We ran r2SCAN+rVV10 on Pd(001) bonded to W-terminated CuAl2-type W2B(001) and found that its interfacial separation is 2.15 Å.

We ran r2SCAN+rVV10 on Ni(001) bonded to litharge-type PbO(001) and found that its interfacial separation is 2.31 Å.